## monoclinic TaMo2Si6 (100) surface (#12), film 11.8 angstroms in thickness
vdW-DF3-opt1 results
remark: doubtful: it includes the strain energy of another functional's geometry
specific surface energy: 2.7 J m-2

## PtPdTe3Se, neutral vacancy on the Se sublattice in a sheet, supercell size: 24 atoms
vdW-DF-C09 results
average DOS within approximately ±0.4 eV of the Fermi level: 0.456 states/eV per atom

## cubic RuCoGa2 (110) surface (#225), film 4.1 angstroms in thickness
HSE12s results
average DOS within approximately ±0.2 eV of the Fermi level: 0.278 states/eV per atom
spin polarization around the Fermi energy: 8.56 %
largest atomic spin magnetic moment: 2.077 μ_B

## tetragonal TaRuRhGa (100) surface (#119), film 4.1 angstroms in thickness
HISS results
calculated E_gap: 0.0 eV

## tetragonal Zr5FeZn4 (#123)
DFT (PBEsol) results
remark: without LO-TO splitting
highest phonon wavenumber at q = 0 (without LO–TO splitting): 225 cm^-1

## Hf5ZrC2P2 (Amm2)
HSE06 hybrid DFT results
average DOS within approximately ±0.4 eV of the Fermi level: 0.294 states/eV per atom

## trigonal Ru6Pt (#164)
HSE06 hybrid DFT results
stiffness matrix element C33: 621.5 GPa
stiffness matrix element C44: 137.8 GPa
Hill-averaged Poisson ratio: 0.293

## orthorhombic ordered Ti2HfIr2CoAl1.5Ga0.5 (#42)
DFT (PBEsol) results
enthalpy of formation: -0.6 eV/atom

## rhombohedral Mn3Fe4 (#160), Ru substitutional on Fe (site 1 of 4), 6.25% Ru doping
DFT (PBEsol) results
remark: not the ground state; doubtful
spin polarization around the Fermi energy: -2.58 %
net spin magnetization integrated over the cell: 6.625 μ_B
largest atomic spin magnetic moment: 1.790 μ_B

## tetragonal LiInMn4Rh6 (#139)
v2-sregTM results
average DOS within approximately ±0.4 eV of the Fermi level: 0.811 states/eV per atom
spin polarization around the Fermi energy: 59.10 %
largest atomic spin magnetic moment: 3.420 μ_B

## orthorhombic Pd5Ag (010) surface (#65), film 11.7 angstroms in thickness
r2SCAN meta-GGA results
⟨dNN⟩: 2.765 Å
z_max − z_min of the slab's atomic positions: 9.870 Å
closest atom–atom distance: 2.758 Å

## rhombohedral Y4N3 (11-20) surface (#166), film 8.6 angstroms in thickness
r2SCAN meta-GGA results
⟨dNN⟩: 2.265 Å
z_max − z_min of the slab's atomic positions: 7.287 Å
closest atom–atom distance: 2.115 Å

## tetragonal TiIr4Zn2Ga (#123), Hf substitutional on Ti, site fraction 1/4
r2SCAN meta-GGA results
average DOS within approximately ±0.4 eV of the Fermi level: 0.188 states/eV per atom

## orthorhombic Ta6W5Al (001) surface (#71), film 6.8 angstroms in thickness
DFT (PBEsol) results
specific surface energy: 3.2 J m-2

## orthorhombic Ca2In8Sn (#65)
r2SCAN meta-GGA results
average DOS within approximately ±0.4 eV of the Fermi level: 0.460 states/eV per atom

## hexagonal barium monoxide (10-10) surface (#194), film 7.8 angstroms in thickness
vdW-DF2 results
ionization potential: 3.3 eV
measured: BaO (Fm-3m): ionisation energy 5 eV (photoemission threshold)

## PbBi2Po4 (R-3m)
HSE06 hybrid DFT results
remark: doubtful: the gap is so narrow that the bands may be inverted
directionally averaged hole effective mass (harmonic mean): 0.079 m0

## tetragonal SrAgO2 (#123), N substitutional on O, site fraction 1/16
r2SCAN meta-GGA results
average DOS within approximately ±0.4 eV of the Fermi level: 0.296 states/eV per atom

## orthorhombic digallium pentatelluride (#36)
rVV10 results
remark: doubtful
effective mass of electrons: 0.33 m0

## NaMg7C12 (P1), middle pair
optB86b-vdW results
remark: doubtful: it includes the strain energy of another functional's geometry
pair interaction energy (negative = attractive): 0.009 eV

## PbSn5Se6 (C2/m), (010) surface, 12.7 Å film
r2SCAN meta-GGA results
electron affinity (EA): 3.9 eV

## Th7Te12 (P-6), neutral N interstitial, 38-atom cell, Te-rich
DFT (PBEsol) results
E_f: -2.4 eV

## rhombohedral LaZrN2 (#166), C substitutional on N, site fraction 1/14
DFT-LDA results
remark: doubtful: it includes the strain energy of another functional's geometry
ΔE_sub: 3.3 eV

## CoAl2TeO8 (Cmmm), (010) surface, 9.5 Å film
r2SCAN meta-GGA results
largest atomic spin magnetic moment: 0.877 μ_B